* Ca3Ni2Si4O14 [C2/c]: r2SCAN+U hole mass (along c) 5.0 m_e, hole mass (along b) 17 m_e
* KCuP2O6 [No. 15]: r2SCAN meta-GGA hole mass (at 13° from a) 50 m_e
* Cu3Co9O16 [C222]: r2SCAN+U hole mass (along b) 4.7 m_e, hole mass (along c) 6.2 m_e, hole mass (along a) 13 m_e
* alpha-CsB5O8: r2SCAN meta-GGA hole mass (along a) 4.3 m_e, hole mass (along b) 8.9 m_e
* K3Br2Cl [No. 164]: r2SCAN+rVV10 hole mass (in the ab plane) 2.6 m_e, hole mass (along c) 28 m_e
* Cs2Cu3HfF12 [No. 166]: r2SCAN meta-GGA hole mass (in the ab plane) 16 m_e, hole mass (along c) 10 m_e
* Li2CaNpS4 [I-4m2]: r2SCAN meta-GGA hole mass (in the ab plane) 3.1 m_e, hole mass (along c) 11 m_e
* ScPaGeO6 [No. 163]: r2SCAN meta-GGA hole mass (in the ab plane) 6.5 m_e, hole mass (along c) 1.4 m_e
* SrCaMgF6 [No. 163]: r2SCAN meta-GGA hole mass (in the ab plane) 40 m_e, hole mass (along c) 8.4 m_e
* SrMg2F6 [P-31m]: r2SCAN meta-GGA hole mass (in the ab plane) 17 m_e, hole mass (along c) 6.9 m_e
* Mn13Cr3O32 [C2/m]: r2SCAN+U hole mass (at 10° from a) 3.2 m_e, hole mass (along b) 7.4 m_e, hole mass (at 10° from the normal to the ab plane) 21 m_e
* Sr2BiRhO6 [No. 12]: r2SCAN meta-GGA hole mass (along b) 1.7 m_e, hole mass (at 9° from the normal to the ab plane) 1.7 m_e, hole mass (at 9° from a) 2.7 m_e